Simulation summary

DFT-r2SCAN run on MoTe2F (R-3m) finished: a = 3.583 Å, cell parameter along the c axis = 25.03 Å, crystal density = 6.627 g/cc, mean nearest-neighbor separation = 2.466 Å, average Te nearest-neighbor distance = 2.374 Å
DFT-HSE06 run on Fe₂SiSe (Cmcm) finished: maximum spin magnetic moment on a single atom = 3.209 μ_B
TPSS run on Sc₂HfTl (P4/mmm) (remark: doubtful: it includes the strain energy of another functional's geometry) finished: formation energy per atom = -0.15 eV per atom
PET-OMat-S (machine-learned potential) run on HfZrZnN (Amm2), 1 + 1 superlattice finished: bulk modulus = 138 GPa
DFT-HSE06 run on Mg₂LiY (P4/mmm), 1 + 1 superlattice finished: bulk modulus = 33 GPa
DFT-r2SCAN run on Co₃Ni₃Cu₂ (Pmm2), 1 + 1 superlattice finished: computed band-gap energy = 0.00 eV
DFT-r2SCAN run on chalcopyrite MgSiP₂ finished: electron band mass = 0.35 m0
DFT-PBEsol run on Mn₂Co₂SiGe (P6̄m2), 1 + 1 superlattice finished: DOS within ~0.4 eV of EF = 0.797 states/eV per atom, spin polarization P close to the Fermi level = -14.69 %, maximum spin magnetic moment on a single atom = 2.289 μ_B, spin-orbit-induced magnetic anisotropy energy (positive for an easy axis) = -0.027 meV per atom, Ku = -0.379 MJ/m³, orbital contribution to the magnetic moment of the most magnetic element = 0.013 μ_B
MS-B86bl run on Fe3Co2Ir2Cu (P4/mmm), 2 + 2 superlattice finished: DOS within ~0.4 eV of EF = 0.755 states/eV per atom, spin polarization P close to the Fermi level = -1.61 %, maximum spin magnetic moment on a single atom = 2.993 μ_B
DFT-r2SCAN run on ordered Sn₀.₅Ge₀.₅S₂ (P222₁), 2 + 2 superlattice finished: crystal density = 3.357 g/cc, mean nearest-neighbor separation = 2.285 Å, a = 5.769 Å, b-axis length = 9.568 Å, cell parameter along the c axis = 5.728 Å, Ge–neighbour distance averaged over the 4 closest atoms = 2.229 Å
rSCAN run on BaPdRuSiGe (C222), 1 + 1 superlattice finished: average volume per atom = 21.3 Å³ per atom
DFT-PBEsol run on BaMg2Pt (Cmcm) finished: a = 4.404 Å, b-axis length = 11.49 Å, cell parameter along the c axis = 8.133 Å, crystal density = 6.147 g/cc, mean nearest-neighbor separation = 2.862 Å, Pt–neighbour distance averaged over the 6 closest atoms = 2.764 Å
DFT (LDA) run on ordered Mo₀.₅W₀.₅V₄ (P4/m), 1 + 1 superlattice finished: DOS within ~0.4 eV of EF = 1.358 states/eV per atom
DFT-r2SCAN run on MgZnPd₆Cu₄ (P3̄m1), 2 + 2 superlattice finished: DOS within ~0.4 eV of EF = 0.236 states/eV per atom
DFT (LDA) run on cubic SnTe finished: formation energy per atom = -0.27 eV per atom; vs measured: formation enthalpy = -60.67 kJ/mol
DFT-r2SCAN run on Sc₄CoZnGa₂ (R3̄m) finished: computed band-gap energy = 0.00 eV
OFR2 run on Hg₂BiSbAs₂ (Pc), 2 + 2 superlattice (remark: doubtful: the k-mesh, or the interpolation on it, may be too coarse) finished: DOS within ~0.4 eV of EF = 0.259 states/eV per atom
DFT (LDA) run on FeCl₂, 2D slab, two layers, parallel, Cl over Fe finished: DOS within ~0.2 eV of EF = 0.897 states/eV per atom, spin polarization P close to the Fermi level = -100 %, maximum spin magnetic moment on a single atom = 3.539 μ_B
SevenNet-l3i5 (machine-learned potential) run on ScTiAu₂ (Pmm2), 3 + 3 superlattice finished: formation energy per atom = -0.60 eV per atom
DFT-PBEsol run on TaVMo₂Mn₂Ge₂ (P4̄m2), 1 + 1 superlattice finished: crystal density = 10.21 g/cc, mean nearest-neighbor separation = 2.601 Å, a = 4.272 Å, cell parameter along the c axis = 6.055 Å, V–neighbour distance averaged over the 8 closest atoms = 2.590 Å, Ta–neighbour distance averaged over the 8 closest atoms = 2.646 Å
DFT-r2SCAN run on Co₂HfSi₂ (I4/mmm) finished: average volume per atom = 13.0 Å³ per atom
DFT-HSE06 run on Ba₂Sr₂Pt₂AuZn (P6̄m2), 2 + 2 superlattice (remark: doubtful: it includes the strain energy of another functional's geometry) finished: formation energy per atom = -0.63 eV per atom
PET-MAD-S 1.6 (machine-learned potential) run on A15 V3Sn (Pm-3n) finished: formation energy per atom = -0.10 eV per atom; vs measured: formation enthalpy = -66.9 kJ/mol, or -0.173 eV/atom (cubic, 298 K)
DFT-r2SCAN run on Zr₂Ti₂IrCu (P4/mmm), 1 + 1 superlattice finished: crystal density = 8.556 g/cc, mean nearest-neighbor separation = 2.775 Å, a = 3.112 Å, cell parameter along the c axis = 10.70 Å, Ti–neighbour distance averaged over the 14 closest atoms = 2.999 Å, Zr–neighbour distance averaged over the 14 closest atoms = 3.060 Å
DFT-PBEsol run on CoPt₂NiAl₄ (Pmmm) finished: longitudinal sound speed in the polycrystalline material = 5.050 km/s, aggregate shear-wave velocity VS = 2.199 km/s, θD from the mean sound velocity = 315.0 K
BEEF-vdW run on NbMoIr₂Co₄ (Pm), 1 + 1 superlattice finished: average volume per atom = 13.0 Å³ per atom
MVS run on CdInSbSe (R3m) finished: hole effective mass (harmonic mean over directions) = 0.210 m0
DFT-r2SCAN run on Al₃Ga₃N₃P₂As (Pm), 1 + 1 superlattice finished: crystal density = 4.237 g/cc, mean nearest-neighbor separation = 2.042 Å, a = 6.112 Å, b-axis length = 3.527 Å, cell parameter along the c axis = 8.527 Å, conventional unit cell angle β = 91.20 °
DFT-PBEsol run on MgAl₂Se₂S₂ (C2), 1 + 1 superlattice finished: hole effective mass (harmonic mean over directions) = 1.164 m0, VRH shear modulus G = 20.13 GPa, VRH-averaged elastic modulus E = 51.41 GPa, highest Γ-point phonon frequency of the simulation cell = 432.6 cm^-1, ν_VRH = 0.277, longitudinal sound speed in the polycrystalline material = 4.621 km/s
DFT (LDA) run on NbMo₂Al (P4/mmm) finished: DOS within ~0.4 eV of EF = 0.943 states/eV per atom
DFT-HSE06 run on CsAgCdSe2 (I-4m2) finished: a = 4.447 Å, cell parameter along the c axis = 15.04 Å, crystal density = 5.705 g/cc, mean nearest-neighbor separation = 2.958 Å, Cs–neighbour distance averaged over the 8 closest atoms = 3.810 Å
AM05 run on Y₂Co₃RuSi₄ (P4̄m2) finished: DOS within ~0.4 eV of EF = 0.602 states/eV per atom, spin polarization P close to the Fermi level = 3.17 %